bare monoclinic HfO2(001), surface O atom (bonded to 2 Hf, and to Si of the adsorbate; 0.2 Å below the adsorbate-free surface's top heavy atom; one of 2 alike) beside intact adsorbed Si2Cl6, coverage 0.95 per nm² by r²SCAN ΔSCF on r²SCAN+rVV10 geometries (remark: its lab check passed, but had no case like this; the surface is metastable, as it has a lower form; at best metastable, as a reacted form is lower) -> E$_{B}$(O 1s) (adsorbate-free surface E$_{vac}$ = 0, calibrated to one experimental line) 535.78 eV, O 1s core-level shift with respect to the substrate line -0.27 eV, initial-state contribution to the O 1s core-level shift relative to the substrate peak -0.24 eV, screening component of the substrate-referenced oxygen 1s binding-energy shift -0.03 eV